We ran DFT-HSE06 on CrMoAg6S8 (Amm2) and found that its net magnetic moment is 0.1 μB/atom.
We ran DFT (LDA) on NiAgCu2Al6 (No. 8) (remark: doubtful: it includes the strain energy of another functional's geometry) and found that its formation energy is -0.3 eV/atom.
When the (010) facet of IrRhGe4 (No. 141) (8.3 Å film) is calculated with HSE03+SOC (remark: doubtful: it includes the strain energy of another functional's geometry), the surface energy is 1.1 J/m2.
We ran WC on the (101) facet of Mg4HfAg5 (No. 123) (12.5 Å film) (remark: doubtful: it includes the strain energy of another functional's geometry) and found that its surface energy is 1.5 J/m2.